Calculated properties

| Formula | Space group | Method | Result |
|---|---|---|---|
| ZnSr2Se2F2 | P-4m2 | WC | c33 76.39 GPa; c44 38.15 GPa; Poisson's ratio (Voigt–Reuss–Hill average) 0.265; longitudinal wave speed c_L in a polycrystal 4.472 km s⁻¹; transverse acoustic velocity v_T in polycrystalline form 2.527 km s⁻¹; elastic-constant Debye temperature T_D 307.2 K |
| Cd2GeSiP4 | I-4 | PBEsol | c33 103.3 GPa; c44 51.67 GPa; Poisson's ratio (Voigt–Reuss–Hill average) 0.287; longitudinal wave speed c_L in a polycrystal 5.461 km s⁻¹; transverse acoustic velocity v_T in polycrystalline form 2.982 km s⁻¹; elastic-constant Debye temperature T_D 356.1 K |
| TlYGeI6 | P312 | LDA | c33 23.38 GPa; c44 7.99 GPa; Poisson's ratio (Voigt–Reuss–Hill average) 0.360; longitudinal wave speed c_L in a polycrystal 2.363 km s⁻¹; transverse acoustic velocity v_T in polycrystalline form 1.106 km s⁻¹; elastic-constant Debye temperature T_D 108.9 K |
| V5Ti | P-3m1 | PBEsol | c33 221.7 GPa; c44 48.09 GPa; Drude plasma energy ħω_p averaged over directions 5.426 eV; free-carrier plasma energy in the ab plane 5.256 eV; intraband plasma energy for polarisation parallel to the c axis 5.751 eV; ρλ product along [001] 4.690 10⁻¹⁶ Ω m² |
| Pb4Zn2Se5Te | P-3m1 | PBEsol | c33 91.33 GPa; c44 32.50 GPa; Poisson's ratio (Voigt–Reuss–Hill average) 0.331; longitudinal wave speed c_L in a polycrystal 3.315 km s⁻¹; transverse acoustic velocity v_T in polycrystalline form 1.667 km s⁻¹; elastic-constant Debye temperature T_D 189.0 K |
| V2TaSiC4 | P3m1 | HSE06 | c33 369.5 GPa; c44 69.40 GPa; Poisson's ratio (Voigt–Reuss–Hill average) 0.320; longitudinal wave speed c_L in a polycrystal 7.328 km s⁻¹; transverse acoustic velocity v_T in polycrystalline form 3.768 km s⁻¹; elastic-constant Debye temperature T_D 555.0 K |
| Os2LuSi2 | I4/mmm | PBEsol | c33 291.5 GPa; c44 81.18 GPa; maximum zone-centre vibrational frequency of the computational cell 470.8 cm⁻¹; Poisson's ratio (Voigt–Reuss–Hill average) 0.308; longitudinal wave speed c_L in a polycrystal 4.923 km s⁻¹; transverse acoustic velocity v_T in polycrystalline form 2.592 km s⁻¹ |
| Zr2ScMgN | P4/mmm | PBEsol | c33 205.0 GPa; c44 82.04 GPa; Drude plasma energy ħω_p averaged over directions 3.800 eV; free-carrier plasma energy in the ab plane 3.757 eV; intraband plasma energy for polarisation parallel to the c axis 3.885 eV; orientationally averaged ρλ figure of merit 15.99 10⁻¹⁶ Ω m² |
| V4MoAl | P4/mmm | PBEsol | c33 275.6 GPa; c44 39.71 GPa; Drude plasma energy ħω_p averaged over directions 3.887 eV; free-carrier plasma energy in the ab plane 4.144 eV; intraband plasma energy for polarisation parallel to the c axis 3.313 eV; orientationally averaged ρλ figure of merit 12.12 10⁻¹⁶ Ω m² |
| ordered TiS0.5Se0.5Te | P3m1 | rVV10 | c33 41.64 GPa; c44 10.79 GPa; Poisson's ratio (Voigt–Reuss–Hill average) 0.270 |
| PdMoNb | P4/nmm | PBEsol | c33 322.6 GPa; c44 74.45 GPa; Poisson's ratio (Voigt–Reuss–Hill average) 0.352; longitudinal wave speed c_L in a polycrystal 5.660 km s⁻¹; transverse acoustic velocity v_T in polycrystalline form 2.707 km s⁻¹; elastic-constant Debye temperature T_D 360.9 K |
| Os2YGeAs | I4mm | PBEsol | c33 264.6 GPa; c44 69.33 GPa; Poisson's ratio (Voigt–Reuss–Hill average) 0.300; longitudinal wave speed c_L in a polycrystal 4.814 km s⁻¹; transverse acoustic velocity v_T in polycrystalline form 2.573 km s⁻¹; elastic-constant Debye temperature T_D 330.1 K |
| Ca2Ni3As | R-3m | PBEsol | c33 167.3 GPa; c44 33.38 GPa; Poisson's ratio (Voigt–Reuss–Hill average) 0.303; longitudinal wave speed c_L in a polycrystal 5.220 km s⁻¹; transverse acoustic velocity v_T in polycrystalline form 2.775 km s⁻¹; elastic-constant Debye temperature T_D 370.7 K |
| SnZr2 | I4/mcm | LDA | c33 220.0 GPa; c44 98.41 GPa; Poisson's ratio (Voigt–Reuss–Hill average) 0.246; longitudinal wave speed c_L in a polycrystal 5.256 km s⁻¹; transverse acoustic velocity v_T in polycrystalline form 3.051 km s⁻¹; elastic-constant Debye temperature T_D 362.0 K |
| InLa2BaN | P4/mmm | HSE06 | c33 102.1 GPa; c44 31.54 GPa; Poisson's ratio (Voigt–Reuss–Hill average) 0.239; longitudinal wave speed c_L in a polycrystal 4.055 km s⁻¹; transverse acoustic velocity v_T in polycrystalline form 2.375 km s⁻¹; elastic-constant Debye temperature T_D 254.2 K |
| Ga2AuLa3 | P4/mmm | optPBE-vdW | c33 61.97 GPa; c44 25.23 GPa; Poisson's ratio (Voigt–Reuss–Hill average) 0.346; longitudinal wave speed c_L in a polycrystal 3.249 km s⁻¹; transverse acoustic velocity v_T in polycrystalline form 1.577 km s⁻¹; elastic-constant Debye temperature T_D 175.5 K |
| Ga2ScMg | P4/mmm | HSE06 | c33 153.9 GPa; c44 61.34 GPa; Poisson's ratio (Voigt–Reuss–Hill average) 0.178; longitudinal wave speed c_L in a polycrystal 5.631 km s⁻¹; transverse acoustic velocity v_T in polycrystalline form 3.525 km s⁻¹; elastic-constant Debye temperature T_D 440.2 K |
| Ni2HfSi3 | P-4m2 | HSE06 | c33 245.4 GPa; c44 26.00 GPa; Poisson's ratio (Voigt–Reuss–Hill average) 0.359; longitudinal wave speed c_L in a polycrystal 5.577 km s⁻¹; transverse acoustic velocity v_T in polycrystalline form 2.613 km s⁻¹; elastic-constant Debye temperature T_D 357.7 K |
| In2Al3As4Sb | R3m | PBEsol | c33 117.6 GPa; c44 27.05 GPa; Poisson's ratio (Voigt–Reuss–Hill average) 0.281; theoretical Vickers hardness (H_v, empirical model) 4.708 GPa; longitudinal wave speed c_L in a polycrystal 4.688 km s⁻¹; transverse acoustic velocity v_T in polycrystalline form 2.588 km s⁻¹ |
| Ti6As | P-31m | HSE06 | c33 161.2 GPa; c44 68.84 GPa; Poisson's ratio (Voigt–Reuss–Hill average) 0.259; longitudinal wave speed c_L in a polycrystal 6.413 km s⁻¹; transverse acoustic velocity v_T in polycrystalline form 3.660 km s⁻¹; elastic-constant Debye temperature T_D 459.3 K |
| ordered Hg0.5Zn0.5S0.5Se0.5 | R3m | PBEsol | c33 108.6 GPa; c44 18.92 GPa; Poisson's ratio (Voigt–Reuss–Hill average) 0.347; longitudinal wave speed c_L in a polycrystal 3.721 km s⁻¹; transverse acoustic velocity v_T in polycrystalline form 1.800 km s⁻¹; elastic-constant Debye temperature T_D 209.2 K |
| Sc2CH2 | P-3m1 | HSE06+D3(BJ) | c33 237.0 GPa; c44 94.42 GPa; Poisson's ratio (Voigt–Reuss–Hill average) 0.197; longitudinal wave speed c_L in a polycrystal 8.946 km s⁻¹; transverse acoustic velocity v_T in polycrystalline form 5.495 km s⁻¹; elastic-constant Debye temperature T_D 829.4 K |
| Sr2SH2 | I4/mmm | PBEsol | c33 91.26 GPa; c44 15.00 GPa; Poisson's ratio (Voigt–Reuss–Hill average) 0.286; longitudinal wave speed c_L in a polycrystal 4.568 km s⁻¹; transverse acoustic velocity v_T in polycrystalline form 2.502 km s⁻¹; elastic-constant Debye temperature T_D 314.9 K |
| AlIn2Lu | P4/mmm | HSE06 | c33 107.2 GPa; c44 33.03 GPa; Poisson's ratio (Voigt–Reuss–Hill average) 0.267; longitudinal wave speed c_L in a polycrystal 3.709 km s⁻¹; transverse acoustic velocity v_T in polycrystalline form 2.091 km s⁻¹; elastic-constant Debye temperature T_D 246.5 K |